Calculated properties

1. Zn4P6N12S (I-43m), -4.5% uniaxial strain along [111]: PBE0 theoretical band gap 6.6 eV
2. CsCl-type RhAl, under biaxial strain of +0.75% in the (001) plane: MACE-MPA-0 (machine-learned potential) volume 14 Å³/atom
3. Co6Pt2FeNi intermetallic (Amm2): EAM (force field) (remark: without LO-TO splitting) highest zone-center phonon frequency 304 cm-1
4. magnesium lead phosphide MgPbP2 (I-42d), uniaxially strained by +2.4% along [001]: HSE mean electron effective mass 0.11 m_e